* ReScGdH6 in F-43m, no. 216, element: H: PET-OMat, harmonic, on a structure that the potential relaxed and DFT didn't root-mean-square displacement of H along one axis at 298 K by a learned potential 0.220 Å
* TaLiH4 in I41/amd, no. 141, element: H: PET-MAD, harmonic, on a structure that the potential relaxed and DFT didn't root-mean-square displacement of H along one axis at 298 K by a learned potential 0.125 Å
* VLiH4 in P4/mmm, no. 123, element: H: PET-OMat, harmonic, on a structure that the potential relaxed and DFT didn't root-mean-square displacement of H along one axis at 298 K by a learned potential 0.145 Å